Calculated properties

## α-cristobalite SiO₂(101) with a single-silanol density of 4.9 nm⁻², band of the rock of CH3 bonded to N (the 2nd highest in wavenumber of 3 such; 3 modes per cell) at the reacting site after the step Ge-O-H* + Hf(NMe2)4 → Ge-O-Hf(NMe2)3* + HNMe2 (earlier: GeCl4 binds at O-H and loses Cl as HCl, then H2O replaces the grafted group's Cl with OH, releasing HCl (three times)), simulation cell of 1.6 nm²
DFT-PBEsol results
remark: such values missed their lab check in r2SCAN+rVV10; the product may have lower forms
ω_harm (intensity-weighted mean): 1104 1/cm